The divacancy in diamond cubic Si (Fd-3m) (charge -1, spin 1/2, about Cs symmetry, nucleus: Si with 3 Si at 2.34 to 2.35 Å, 5.89 Å from the atom with the most spin) was studied in PBEsol on HSE06 geometries (remark: the ground state is unsure; may not be the lowest state of this charge; another electronic state than HSE06's; may be spin-contaminated; not the lowest state that a search found; the isotropic part lacks core polarization), where its ²⁹Si isotropic hyperfine coupling constant equals 12.0 MHz and its axial spin-dipolar term b of the ²⁹Si A-tensor (A∥ = a_iso + 2b) equals 1.57 MHz.
Within PBEsol on HSE06 geometries, interstitial F next to interstitial H in α-quartz SiO2 (P3221) (charge +1, spin 1/2, about C1 symmetry, nucleus: Si with 4 O at 1.59 to 1.69 Å, 1.69 Å from the atom with the most spin) (remark: HSE06, which gave the structure, may spread the hole too far; the isotropic part lacks core polarization) is found to have a ²⁹Si isotropic hyperfine coupling constant of 18.7 MHz and an axial spin-dipolar term b of the ²⁹Si A-tensor (A∥ = a_iso + 2b) of -0.55 MHz.
Within PBEsol on HSE06 geometries, a defect pair of N-site C and N-site C in beta-N4Si3 (charge -1, spin 1/2, on the N site with 3 Si at a mean 1.73 Å and the N site with 3 Si at a mean 1.73 Å, about C3h symmetry, nucleus: Si with 3 N at 1.74 to 1.76 Å and 1 C at 1.78 Å, 1.78 Å from the atom with the most spin, mean of 6 alike) (remark: this charge is never the stable one; the isotropic part lacks core polarization) is found to have a ²⁹Si isotropic hyperfine coupling constant of 16.8 MHz and an axial spin-dipolar term b of the ²⁹Si A-tensor (A∥ = a_iso + 2b) of -1.69 MHz.
Within HSE06, a defect pair of Si-site As and a Si vacancy in 4H-CSi (4H polytype, charge -1, spin 1, on the quasi-cubic site of Si and the quasi-cubic site of Si, about C1 symmetry, nucleus: Si with 4 C at 1.83 to 1.90 Å, 1.83 Å from the atom with the most spin, the lower in isotropic coupling's size of 2 such) (remark: the isotropic part lacks core polarization) is found to have a ²⁹Si isotropic hyperfine coupling constant of 16.2 MHz and an axial spin-dipolar term b of the ²⁹Si A-tensor (A∥ = a_iso + 2b) of 0.25 MHz.